First-principles data

| Crystal | Symmetry | System | Theory | Formation energy [eV] |
|---|---|---|---|---|
| tetragonal MgIr$_{2}$O$_{6}$ | P4$_{2}$/mnm | neutral Ir vacancy (V$_{\mathrm{Ir}}$), 36-atom cell, from the pure elements | MACE-MPA-0 (machine-learned potential) | 4.68 |